Computed values

| crystal | symmetry | system | theory | remark | result |
|---|---|---|---|---|---|
| tetragonal Pt3Sb | I4/mmm | DFT-r2SCAN optimised crystal structure | PBEsol + Boltzmann transport with a constant mean free path | the same calculation in r2SCAN missed its lab check; so anisotropic that a polycrystal's value can lie far from the mean | ordinary Hall effect (OHE) coefficient in a weak a-axis magnetic field at 295 K (negative for electrons) 9.58 ×10⁻¹⁰ m³/C; ordinary weak-field Hall coefficient at 295 K with the field along the c axis (negative for electron-like carriers) 8.50 ×10⁻¹⁰ m³/C; ordinary Hall coefficient R0 in the weak-field limit at 295 K, averaged over directions (negative for electron-like carriers) 9.22 ×10⁻¹⁰ m³/C |
| α-cristobalite SiO2(101) with a single-silanol density of 4.9 × 10^14 cm⁻² | - | etch step (*NH)3SiF + HF(g) → (*NH)2SiF2 + *NH2 (HF breaking the Si-N back bond; NH in place of three of the site's O neighbours), 1.63 nm^2 surface supercell | r2SCAN+rVV10 | - | zero-point correction to the activation barrier from the adsorbed state -0.03 eV; zero-point vibrational energy correction to the TS energy, with separated reactants as the zero of energy 0.05 eV; zero-point correction to the adsorption energy before reaction 0.08 eV; ΔZPE of reaction (separated reactants → product) 0.13 eV |
| anatase titanium dioxide | - | vacancy-assisted diffusion of substitutional Si on Ti sites, path: the lowest for long-range travel along one line, charge -4 | DFT (PBEsol) | not checked against measurements | migration energy ΔEm 2.17 eV |
| clean GaAs (110) | - | reaction Al (adatom) + Ga (top layer) → Al (top layer) + Ga (adatom) (an adatom's exchange into the top layer), periodic surface cell, 1.35 nm² | r2SCAN+rVV10 | - | ZPVE correction to the activation barrier -0.01 eV; ZPE correction to the reaction energy 0.01 eV |
| the transition state of the gas-phase ligand exchange In(CH3)3 + SiH2Cl2 → In(CH3)2Cl + SiH2ClCH3 | - | singlet path | ωB97X-D3(BJ) | - | r(In–C) for the bond being broken 2.50 Å; Mayer bond order (MBO) of the In–C bond being broken 0.32; r(Si–Cl) for the bond being broken 2.24 Å; Mayer bond order (MBO) of the Si–Cl bond being broken 0.75; incipient In–Cl bond distance 2.53 Å; In–Cl Mayer bond order (forming bond) 0.45 |
| 3C-silicon carbide | - | N interstitial | DFT (r2SCAN) | this charge state isn't settled | Q_Bader(N), q = +1 -1.79 e |
| bixbyite indium oxide | - | Au atom occupying an In lattice site, 1 × 10²⁰ cm⁻³ defects in the +2 charge state on S6 indium sites, excluding phonon scattering by free carriers | HSE06 (partly with r2SCAN force constants) + T-matrix and Boltzmann transport | the same calculation in r2SCAN missed its lab check on dopants that give free carriers; the defect's scattering is probably a little low | 200 K lattice thermal conductivity 18.9 W/(m K); 400 K lattice thermal conductivity 8.68 W/(m K); 600 K lattice thermal conductivity 5.94 W/(m K) |
| aqueous reaction H2O + H16O2Si10 (SMILES O[Si]1(O)[SiH]2[SiH2][SiH]3[SiH2][SiH]([SiH2]2)[SiH2][SiH]1[SiH2]3) → H18O3Si10 (SMILES O[Si](O)(O)[SiH]1[SiH2][SiH]2[SiH2][SiH2][SiH2][SiH]([SiH2]2)[SiH2]1) | - | non-ionized species at 1 mol·L⁻¹ in pure water, solvent not modeled explicitly | r2SCAN-D4/SMD//B3LYP-D4 | checked against only a few measurements | Gibbs free energy of reaction at 25 °C -73.4 kJ mol⁻¹ |
| decomposition of *N2 to 2 *N over tetragonal WSi2(112) with silicon termination | - | - | harmonic transition-state theory on r2SCAN+rVV10//rev-vdW-DF2 | the same calculation in rev-vdW-DF2 missed its lab check on barriers; the surface itself rearranges | log10(kf/s⁻¹) at 200 °C -1.1; log10(kf/s⁻¹) at 300 °C 0.6; log10(kf/s⁻¹) at 400 °C 1.9; 300 °C reverse rate constant per site at unit coverages, log10(k/s⁻¹) -12.5; reactive sticking coefficient at 300 °C (log10) -11.5 |
| gas-phase reaction Hf(OiPr)4 → Hf(OH)(OiPr)3 + propene | - | - | transition-state theory on PBE0-D3(BJ) | not checked against measurements | log10 of the high-pressure-limit rate constant in s⁻¹ at 200 °C -15.5; log10 of the high-pressure-limit rate constant in s⁻¹ at 300 °C -10.3; log10 of the high-pressure-limit rate constant in s⁻¹ at 400 °C -6.7 |
| V_O with added H near the a-Al2O3/a-InGa3Zn2O8 interface | - | 4.9 Å deep in a-InGa3Zn2O8, measured from interface 1 | DFT (r2SCAN) | one site in one model; a lower structure may be missing; the passivant doesn't stay bonded at the defect; includes a wider rearrangement of the stack; its depth differs with its charge; not checked against measurements | binding energy with respect to atomic H (positive = exothermic binding) at EF = EV of amorphous InGa3Zn2O8 4.77 eV; detachment energy of hydrogen as a free atom when the Fermi level lies at midgap of amorphous InGa3Zn2O8 3.92 eV; hydrogen binding energy (positive when bound, relative to the free atom) for EF at the bottom of the conduction band of amorphous InGa3Zn2O8 3.06 eV |
| one Co atom on free-standing monolayer h-BN with a Stone-Wales defect | - | where it lands from below | r2SCAN+rVV10 | the atom heals the defect | QB(Co) 0.14 e; Hirshfeld spin moment of Co 2.60 μ_B; total magnetization 3 μ_B; minimum Co–B distance 2.01 Å |
| a-HfO2 (6.7 OH/nm²) | - | reaction HfCl4 → HfCl3* + Cl* at a full inhibitor layer of aniline (bound by aniline + OH* → C6H6N* + H2O; 4.2 per nm²), 1.19 nm² surface unit cell, gas-phase pressure of 10 Pa | transition-state theory on ωB97M-V//r2SCAN+rVV10 | not checked against measurements; an unconfirmed saddle; one patch of a glass that a learned potential made; other bonds change too; the product can fall back, so it assumes a further step that takes 1 s; with estimated vibrations | log10(net TOF / s⁻¹) at 150 °C, without competing reactions -20.5; log10(net TOF / s⁻¹) at 250 °C, without competing reactions -19.2; log10(net TOF / s⁻¹) at 350 °C, without competing reactions -18.3 |
| hydroxylated wurtzite ZnO(0001) surface at a bridging OH coverage of 5.6 nm⁻² | - | band of the skeletal bend at Mo bonded to Cl and four O (mixed with the Zn-O stretch of OH bonded to Mo and Zn; the lower in wavenumber of 2 such; one mode per cell) at the reacting site after the step O-H* + MoO2Cl2 → O-MoO2Cl* + HCl, supercell cross-section 1.1 nm² | rev-vdW-DF2 | not checked against measurements; the slab has an unscreened polarization field; the product may have lower forms | IR intensity per cell with the field normal to the surface 4.1 km/mol |
| gas-phase dissociative electron attachment e⁻ + Ir(acac)(C2H4) → Ir(C2H4) + acac⁻ | - | acac: acetylacetonato | r2SCAN-D4//ωB97X-D3(BJ) | not checked against measurements | reaction threshold energy from thermochemistry at 0 K 1.12 eV |
| tetragonal polymorph of Hf0.75Zr0.25O2 (P42/nmc) | - | stress-free, Hf24Zr8O64 SQS supercell, one configuration | DFT (r2SCAN) | the same calculation in r2SCAN+rVV10 missed its lab check; functionals disagree widely | mean static dielectric constant at fixed strain 96.3; smallest principal component of the clamped static dielectric tensor 17.1; intermediate principal static dielectric constant at constant strain 132.1; largest principal low-frequency dielectric constant, clamped (fixed strain) 139.7 |